When Sc2InAl3Mg3O12 in Cm is calculated with r2SCAN, the ΔH_mix relative to InAlMgO4 (R3m) and ScAlMgO4 (R3m) is 10.04 meV atom⁻¹.